Simulation summary

Calculations on Co2 Fe9 Ni1 (space group P4/mmm, No. 123) with EAM (force field) yield an elastic modulus C44 of 118.6 GPa, a ν (Hill average) of 0.319, a longitudinal sound speed in the polycrystalline material of 5.749 km/s, a shear sound speed (polycrystalline) of 2.963 km/s and an elastic Debye temperature θ_D of 436.7 K.
Calculations on Au6 In5 (space group C2/m, No. 12) with DFT-PBEsol yield an In-site bond distance averaged over the first neighbor shell of 2.922 Å.
Calculations on ordered Cs0.5K0.5O (space group C2/c, No. 15) with DFT-PBEsol yield a hole effective mass (harmonic mean over directions) of 3.504 m_0.
Calculations on Bi2 O6 Pb1 Zr1 (space group R3, No. 146) with MACE-MPA-0+D3(BJ) (machine-learned potential) yield a G_Hill of 17.99 GPa, an E_Hill of 49.98 GPa, an elastic modulus C11 of 142.4 GPa, an elastic modulus C12 of 117.7 GPa, an elastic modulus C13 of 50.24 GPa and an elastic modulus C33 of 65.84 GPa.
With EAM (force field), we obtain for Co1 Cu2 Ni3 (space group P3m1, No. 156) (+2.4% [11-20] uniaxial strain) a strain energy per atom of 3.508 meV atom⁻¹ and a stress along the uniaxial loading direction (positive for tension) of 3.913 GPa.
With DFT (r2SCAN), we obtain for GaIn4AsP4 (space group R3m) a formation energy from the elements of -0.38 eV atom⁻¹.
Calculations on Bi1 In1 Sn1 (space group I4mm, No. 107) with M06-SX yield an electronic DOS in a window of about ±0.2 eV centered on the Fermi energy of 0.439 states/eV per atom and an avg. Fermi velocity v_F of 12.54 10⁵ m/s.
When Ag1 In1 Te2 (chalcopyrite, I-42d) is measured, the density is 6.12 g/cm³ (X-ray). Calculations on Ag1 In1 Te2 (space group Amm2, No. 38) with DFT (r2SCAN) yield a crystal density of 5.788 g/cm^3, a mean nearest-neighbour (NN) spacing of 2.777 Å, a unit cell dimension a of 9.219 Å, a lattice parameter b of 9.174 Å and a c lattice constant of 12.97 Å.